DFT results

bixbyite In₂O₃ (#206), N at the O position complexed with a F interstitial (N_O–Fᵢ), charge -1, spin 1/2, about C1 symmetry, nucleus: In with 5 O at 2.14 to 2.29 Å and 1 N at 2.18 Å, 2.18 Å from the atom with the most spin
functional: hybrid DFT (HSE06)
remark: a lower, rearranged state exists; the isotropic part lacks core polarization
¹¹⁵In isotropic hyperfine constant: -164 MHz
¹¹⁵In anisotropic HF coupling A_aniso (A∥ = A_iso + 2A_aniso): -3.44 MHz

InGaZnO4 (P2/m), Ir on Ga's site, Ga and Zn ordered in rows, charge +3, spin 1/2, about Cs symmetry, nucleus: In with 6 O at 2.15 to 2.23 Å, 4.87 Å from the atom with the most spin
functional: PBEsol on HSE06 geometries
remark: the isotropic part lacks core polarization
¹¹⁵In isotropic hyperfine constant: -12.8 MHz
¹¹⁵In anisotropic HF coupling A_aniso (A∥ = A_iso + 2A_aniso): -0.35 MHz